Calculated properties

Task: estimate the r2SCAN+rVV10 result for CuIn2AsTe2 [I-4m2, #119].
Answer: net magnetic moment μ 0.0 μB/atom

Task: estimate the r2SCAN meta-GGA result for Ba2Nb2O5N [I4/mmm, #139].
Answer: net magnetic moment μ 0.0 μB/atom

Q: What does r2SCAN meta-GGA give for Sc2Se [Pnma, #62] (remark: the magnetic order is undecided)?
A: The net magnetic moment μ is 0.1 μB/atom.

Task: estimate the r2SCAN meta-GGA result for Ta3W12ReN24 [P-31m, #162].
Answer: net magnetic moment μ 0.0 μB/atom

Task: estimate the r2SCAN meta-GGA result for Na3Mg2Nb9Ru2 [P4/mmm, #123].
Answer: net magnetic moment μ 0.0 μB/atom

Task: estimate the r2SCAN+D4 result for HfPo4Te [Cmcm, #63].
Answer: net magnetic moment μ 0.0 μB/atom

Q: What does r2SCAN meta-GGA give for LiMgBN2 [I-4m2]?
A: The net magnetic moment μ is 0.0 μB/atom.

Task: estimate the r2SCAN meta-GGA result for lithium borocarbide [P4/mbm, #127].
Answer: net magnetic moment μ 0.0 μB/atom

Task: estimate the r2SCAN+rVV10 result for Y2Ge3Te6 [C2/m].
Answer: net magnetic moment μ 0.0 μB/atom

Q: What does r2SCAN+rVV10 give for Na16Hg3Te8 [I4/mmm, #139]?
A: The net magnetic moment μ is 0.0 μB/atom.

Task: estimate the r2SCAN+rVV10 result for CsIn2SbSe2 [P-4m2, #115].
Answer: net magnetic moment μ 0.0 μB/atom

Task: estimate the r2SCAN meta-GGA result for KCu7S4 [P1, #1].
Answer: net magnetic moment μ 0.0 μB/atom